{"formula": "KPaP2", "sg": "R-3m", "xc": "HSEsol", "calculated bandgap [eV]": 2.01}